DFT results

Mg3In7 [C2/m]; r2SCAN; states at the Fermi level per eV per atom of its element (In 5s) 0.13; states at the Fermi level per eV per atom of its element (In 5p) 0.31
TiRh5Ga2 [I4/mmm]; r2SCAN; states at the Fermi level per eV per atom of its element (Ti 3d) 0.42; states at the Fermi level per eV per atom of its element (Rh 4d) 0.87; states at the Fermi level per eV per atom of its element (Ga 4s) 0.017; states at the Fermi level per eV per atom of its element (Ga 4p) 0.11